formula, case, method, remark, scatter (1σ) of the core-level O 1s binding-energy shift (over 47 sites) [eV]
amorphous InGaZnO4 (a-InGaZnO4), O atom (of those within 4 Å) whose 1s level changes most at an O vacancy holding one H (charge -1; with two electrons trapped on metals), HSE06 ΔSCF on r2SCAN geometries, not checked against measurements; a learned potential made the glass; some sites may ionize in a larger cell; some sites aren't minima in HSE06; some sites include a lasting rearrangement of the glass; most sites are probably less stable than at charge +1, 0.52